(010) monoclinic GaAl₂P₂Sb surface (space group Cm, #8), film thickness 8.0 Å
functional: DFT-HSE06
surface energy γ: 0.7 J/m²

monoclinic ordered Ga₀.₅Al₀.₅As₀.₂₅Sb₀.₇₅ (space group Cm, #8)
functional: DFT-r2SCAN
unit cell dimension a: 7.383 angstrom
b lattice parameter: 4.266 angstrom
unit-cell parameter c: 14.08 angstrom
D_calc: 4.745 g/cc
mean nearest-neighbor separation: 2.588 angstrom
mean nearest-neighbour (NN) distance of arsenic for a coordination number of 4: 2.547 angstrom

(101̄0) hexagonal Ca₂Mg₃Ag surface (space group P6₃/mmc, #194), film thickness 15.8 Å
functional: DFT-r2SCAN
E_vac − EF: 3.1 eV

orthorhombic ordered Cd₀.₂₅Hg₀.₇₅Se (space group Pmn2₁, #31), P_Se (site 1 of 3), 1/16 substitution
functional: DFT-HSE06
theoretical maximum gap around the Fermi energy: 0.264 eV
theoretical HOMO-LUMO energy gap ΔEHL: 0.000 eV